Crystal & Case & Method & Remark & Thermochemical reaction threshold ΔE(0 K) [eV] \\
\hline
gas-phase ion-pair formation e⁻ + GaMe2(OAc) → GaMe(OAc)⁺ + CH3⁻ + e⁻ & - & PBE0-D3(BJ)//ωB97X-D3(BJ) & not checked against measurements & 9.64 \\
the gas-phase dissociative ionization e⁻ + InCl(OH) → InCl + OH⁺ + 2 e⁻ & - & ωB97M-V//ωB97X-D3(BJ) & not checked against measurements & 14.59 \\
gas-phase dissociative electron attachment e⁻ + NiCl2(SMe2) → NiCl(SMe2) + Cl⁻ & - & B2GP-PLYP-D3(BJ)//ωB97X-D3(BJ) & not checked against measurements & -0.92 \\
gas-phase negative ion formation via e⁻ + SiHClI2 → SiHClI + I⁻ & - & ωB97M-V//ωB97X-D3(BJ) & not checked against measurements & 0.10 \\
gas-phase dissociative ionization e⁻ + GaMe(OSiMe3) → GaMe⁺ + OSiMe3 + 2 e⁻ & - & ωB97M-V//ωB97X-D3(BJ) & not checked against measurements & 10.82 \\
gas-phase dissociative electron attachment e⁻ + HfH(vinyl)3 → HfH(vinyl)2⁻ (rearranged) + C2H3 & - & r2SCAN-D4//ωB97X-D3(BJ) & not checked against measurements & 2.89 \\
reaction Si2Br6(g) + e⁻ → SiBr3⁺(g) + SiBr3(g) + 2e⁻ & parent molecule: hexabromodisilane & ωB97M-V//ωB97X-D3(BJ) & not checked against measurements & 10.72 \\
electron-induced dipolar dissociation of gaseous PHBr into H⁻ and PBr⁺ & - & r2SCAN-D4//ωB97X-D3(BJ) & not checked against measurements & 11.40 \\
the gas-phase ion-pair formation e⁻ + SnCl2(NH2)2 → SnCl(NH2)2⁺ + Cl⁻ + e⁻ & - & ωB97M-V//ωB97X-D3(BJ) & not checked against measurements & 7.48 \\
gas-phase DEA channel YCl3(PH3) + e⁻ → YCl3⁻ + PH3 & - & PBE0-D3(BJ)//ωB97X-D3(BJ) & not checked against measurements & -0.67 \\
gas-phase dissociative ionization e⁻ + GaMe2(StBu) → GaMe2 + StBu⁺ (rearranged) + 2 e⁻ & - & ωB97M-V//ωB97X-D3(BJ) & not checked against measurements & 9.91 \\
gas-phase dissociative ionization e⁻ + GeCl4(NHMe2) → GeCl3(NHMe2)⁺ + Cl + 2 e⁻ & - & ωB97M-V//ωB97X-D3(BJ) & not checked against measurements & 9.38 \\
the gas-phase ion-pair formation e⁻ + W(CO)5(NH3) → W(CO)5⁻ + NH3⁺ + e⁻ & - & PBE0-D3(BJ)//ωB97X-D3(BJ) & not checked against measurements & 9.19 \\
the gas-phase dissociative ionization e⁻ + Nb(NH2)5 → Nb(NH2)4 + NH2⁺ + 2 e⁻ & - & ωB97M-V//ωB97X-D3(BJ) & not checked against measurements & 13.80 \\
electron-induced dipolar dissociation of gaseous SbBr2(NH2) into Br⁻ and SbBr(NH2)⁺ & - & r2SCAN-D4//ωB97X-D3(BJ) & not checked against measurements & 6.85 \\
gas-phase dissociative ionization e⁻ + WMe4 → WMe3 + CH3⁺ + 2 e⁻ & - & B2GP-PLYP-D3(BJ)//ωB97X-D3(BJ) & not checked against measurements & 12.78 \\
gas-phase dissociative electron attachment e⁻ + Zn(EtCp) → Zn + EtCp⁻ & - & r2SCAN-D4//ωB97X-D3(BJ) & not checked against measurements & -0.92 \\
gas-phase dissociative ionization e⁻ + Si(O)HMe → Si(O)Me⁺ + H + 2 e⁻ & - & ωB97M-V//ωB97X-D3(BJ) & not checked against measurements & 11.67 \\
VBr2⁺ + O + 2e⁻ channel in electron ionization of gaseous VOBr2 & - & ωB97M-V//ωB97X-D3(BJ) & not checked against measurements; unsure, as CCSD(T) disagrees & 14.46 \\
gas-phase ion-pair formation e⁻ + Sb(OEt) → Sb⁻ + OEt⁺ (rearranged) + e⁻ & - & CCSD(T)//ωB97X-D3(BJ) & not checked against measurements & 7.78 \\
the gas-phase dissociative ionization e⁻ + AsH2(OH) → AsH(OH) + H⁺ + 2 e⁻ & - & CCSD(T)//ωB97X-D3(BJ) & not checked against measurements & 16.53 \\
TiF⁺ + F + 2e⁻ channel in electron ionization of gaseous TiF2 & - & B2GP-PLYP-D3(BJ)//ωB97X-D3(BJ) & not checked against measurements & 13.34 \\
SnF3⁺ + OH + 2e⁻ channel in electron ionization of gas-phase SnF3(OH) & - & PBE0-D3(BJ)//ωB97X-D3(BJ) & not checked against measurements & 13.64 \\
HfF(NH3)⁺ + F + 2e⁻ channel in electron ionization of gaseous HfF2(NH3) & - & B2GP-PLYP-D3(BJ)//ωB97X-D3(BJ) & not checked against measurements; the spin-orbit correction may lower a closed shell slightly too much & 12.65 \\
gas-phase dissociative ionization e⁻ + c-C4F6 → C4F5⁺ (SMILES F[C]1C(F)=C(F)C1(F)F) + F + 2 e⁻ & parent molecule: hexafluorocyclobutene & CCSD(T)//ωB97X-D3(BJ) & - & 13.11 \\
the gas-phase dissociative ionization e⁻ + TiMeCl2 → TiMeCl⁺ + Cl + 2 e⁻ & - & PBE0-D3(BJ)//ωB97X-D3(BJ) & not checked against measurements & 12.08 \\
gas-phase dissociative electron attachment e⁻ + BH2(OtBu) → BH(OtBu)⁻ + H & - & PBE0-D3(BJ)//ωB97X-D3(BJ) & not checked against measurements & 4.29 \\
the gas-phase dissociative electron attachment e⁻ + Cu(acac)(SMe2) → Cu(SMe2)⁻ (as loosely held pieces) + acac & acac: acetylacetonato & B2GP-PLYP-D3(BJ)//ωB97X-D3(BJ) & not checked against measurements; a ground state's spin is unsure & 3.59 \\
C2H2⁺ + H + 2e⁻ channel in electron ionization of gaseous C2H3 & parent molecule: vinyl radical & B2GP-PLYP-D3(BJ)//ωB97X-D3(BJ) & not checked against measurements & 12.70 \\
gas-phase dissociative ionization e⁻ + AlMe3(NCMe) → AlMe2(NCMe) + CH3⁺ + 2 e⁻ & NCMe: acetonitrile & ωB97M-V//ωB97X-D3(BJ) & not checked against measurements & 12.93 \\
gas-phase dissociative ionization e⁻ + SiF3(hfac) → SiF2(hfac) + F⁺ + 2 e⁻ & hfac: hexafluoroacetylacetonato & B2GP-PLYP-D3(BJ)//ωB97X-D3(BJ) & not checked against measurements & 21.87 \\
the gas-phase dissociative electron attachment e⁻ + LaCl3(NH3) → LaCl3⁻ + NH3 & - & B2GP-PLYP-D3(BJ)//ωB97X-D3(BJ) & not checked against measurements & -0.18 \\